DFT results

## OH-terminated α-cristobalite SiO2(101) with 4.9 single Si-OH groups per nm², band of the C-C stretch of CH bonded to two C and Hf (the lower in wavenumber of 2 such; 2 modes per cell) at the reacting site before the step O-Hf(C5H5)2Cl* + H2O → O-Hf(C5H5)2(OH)* + HCl (earlier: HfCp2Cl2 binds at O-H and loses Cl as HCl), 1.6 nm² cell
rev-vdW-DF2 results
remark: such values missed their lab check in r2SCAN+rVV10
harmonic wavenumber (intensity-weighted mean): 1129 cm-1